Calculated properties

* HCOO on Ru(0001) with 1.9 preadsorbed MeCp ligands per nm², 1.59 nm² cell: rev-vdW-DF2 shortest O–Ru bond length between adsorbate and surface 2.14 Å, maximum O-C bond length within the adsorbate 1.27 Å, d(C–H) in the adsorbate 1.11 Å